{"formula": "baddeleyite (ZrO₂)", "case": "point defect Os(Zr), charge 0, spin 1, about C1 symmetry, nucleus: Zr with 7 O at 2.05 to 2.26 Å, 3.19 Å from the atom with the most spin", "xc": "HSE06", "remark": "hardly checked against measurements for such a metal; the isotropic part is numerically unsure by about 3 MHz; the isotropic part lacks core polarization", "⁹¹Zr principal hyperfine coupling constant of smallest magnitude [MHz]": -9.19, "intermediate-magnitude principal value of the ⁹¹Zr hyperfine tensor [MHz]": -9.83, "largest-magnitude principal value of the ⁹¹Zr hyperfine tensor [MHz]": -11.9}